{"formula": "polar orthorhombic (Pca21) HfO2 with Sc on 12.5% of the cation sites and compensating vacancies on 3.12% of the O sites", "case": "(111) film at +2% biaxial strain, one quasi-random Hf28Sc4O62 cell, uniform polarization reversal through the tetragonal structure", "xc": "r2SCAN+rVV10", "remark": "the tetragonal structure is distorted", "V‡ per cation site [Å^3]": 33.61, "calculated energy band gap (at the transition state) [eV]": 4.57}
{"formula": "amorphous ternary oxide containing indium and zinc in a mole ratio of 1 to 2", "case": "O atom (neighbours Zn at 1.97 Å (which has 4 O), Zn at 1.97 Å (5 O), In at 2.16 Å (5 O), In at 2.21 Å (5 O); 3.61 Å from the defect) at an O vacancy (charge +2; the missing O was bonded to 2 In and 2 Zn; nearest metals Zn at 2.1 Å, Zn at 2.3 Å, In at 2.4 Å, In at 2.4 Å and Zn at 2.8 Å), broadening = 1 eV, energy calibrated to expt. ZnO peak", "xc": "r2SCAN with a full core hole", "remark": "such values missed their lab check; a learned potential made the glass; includes a lasting rearrangement of the glass", "oxygen K-edge photoabsorption onset (defined by σ reaching 0.25 Mb) [eV]": 531.77, "centroid energy of the O K-edge absorption spectrum between 528 and 548 eV [eV]": 538.33, "O K-edge XAS peak position (1st of 2 peaks) [eV]": 535.6, "O K-edge XAS peak position (peak 2 of 2) [eV]": 541.5}
{"formula": "amorphous In-Zn oxide (In:Zn = 5:1)", "case": "Zn atom (bonded to 4 O; 3.63 Å from the defect) at interstitial H (charge -1; as H on metal; nearest metals In at 1.8 Å, In at 1.9 Å, In at 3.0 Å, In at 3.5 Å and Zn at 3.6 Å)", "xc": "LAK on r2SCAN geometries", "remark": "such values missed their lab check; a learned potential made the glass; usually not the lowest form at this charge; the sign means little, as η is near 1", "⁶⁷Zn quadrupole coupling C_Q (eQV_zz/h) [MHz]": 14.8}
{"formula": "bixbyite indium(III) oxide", "sg": "Ia-3", "case": "complex formed by indium-site zinc and indium-site germanium (ZnIn–GeIn), charge 0, on the In site with 6 O at 2.18 Å and the In site with 6 O at 2.13 to 2.23 Å, atom: Zn with 6 O at 2.03 to 2.55 Å, part of the defect", "xc": "HSE06 ΔSCF on r2SCAN geometries", "remark": "such values missed their lab check, which had only other elements", "Zn 2p core-level binding energy shift relative to substitutional Zn on the In site in charge state -1 [eV]": 0.57}